DFT results

| compound | functional | ΔE vs. initial structure [eV] |
|---|---|---|
| Si: the Si(001) surface with 3 N and 2 O added, structure e67ea7 | PBEsol | -0.09 |